Simulation summary

Al(Me-amd)(CH3)2* → Al(Me-amd)(CH3)* + CH3* on the Al/Sc-terminated Al3Sc(111) surface, Me-amd: N,N'-dimethylacetamidinate
functional: rev-vdW-DF2
TS Al···C distance (bond cleavage): 2.17 angstrom
absolute value of the transition-state imaginary frequency, frozen slab: 91 1/cm
Bader charge on the adsorbate in the transition state (net): -0.39 e
ZPE(TS) − ZPE(reactant state): -0.07 eV

scission of surface-bound Al(CH2CHCH2)Cl2 into surface-bound AlCl2 and CH2CHCH2 on the Al/Rh termination of RhAl(110)
functional: rev-vdW-DF2
TS Al···C distance (bond cleavage): 2.90 angstrom
absolute value of the transition-state imaginary frequency, frozen slab: 110 1/cm
Bader charge on the adsorbate in the transition state (net): -0.19 e
ZPE(TS) − ZPE(reactant state): -0.02 eV

the reaction Al(CH3)F* → AlF* + CH3* on Rh(111)
functional: rev-vdW-DF2
TS Al···C distance (bond cleavage): 2.53 angstrom
absolute value of the transition-state imaginary frequency, frozen slab: 59 1/cm
Bader charge on the adsorbate in the transition state (net): 1.01 e
ZPE(TS) − ZPE(reactant state): -0.01 eV

the reaction Al(CH3)(Cp)* → Al(CH3)* + (Cp)* on Al/Co-terminated CoAl(110)
functional: rev-vdW-DF2
TS Al···C distance (bond cleavage): 3.11 angstrom
absolute value of the transition-state imaginary frequency, frozen slab: 110 1/cm
Bader charge on the adsorbate in the transition state (net): -0.05 e
ZPE(TS) − ZPE(reactant state): -0.02 eV